NiCoSi₄ [P4/mmm] | DFT (PBEsol) | bulk modulus: 183 GPa
Cu₂N₄H₁₂SO₄ [P-42₁c] | r2SCAN+U | bulk modulus: 29 GPa
α-NbO₂ (100) | r2SCAN meta-GGA | surface formation energy: 1.03 J m-2
CaSrNaGeN₃ (100) [C2/c] | r2SCAN meta-GGA | ionization potential: 2.58 eV
PdMgO₃ [R-3] | r2SCAN meta-GGA | magnetization M: 0.00 μB per atom
V₂Te₂O₇F₂ [P-1] | r2SCAN+U+rVV10 | Γ_4ph/Γ_total of heat-carrying phonons at 300 K (r2SCAN+U, BTE): 27.0 % | r2SCAN+U BTE phonon MFP at 50% thermal conductivity accumulation at 300 K: 9.3 nm
CdMgSi₂As₂P₂ [P1] | DD-r2SCANH with spin-orbit coupling | lowest direct band-to-band transition energy minus band gap in DD-r2SCANH: 0.00 eV
monoclinic SiAs | HSE06, with r2SCAN's spin-orbit correction | theoretical band gap energy Eg of the photodiode material: 1.52 eV
CsAl2TaO6 [I41/a] | HSE06 hybrid DFT | magnetization M: 0.00 μB per atom
HfLi₂As₂ [P-3m1] | HSEsol | D_calc: 6.35 g/cc | energy relative to competing phases: -31 meV per atom
LaSr₂O₃ [I4/mmm] | r2SCAN meta-GGA | formation energy per atom: -2.95 eV per atom
Bi₄As₄O₁₁S [P-1] | r2SCAN, of the electrons alone, at long wavelengths | linear birefringence: 0.454 | index of refraction: 2.456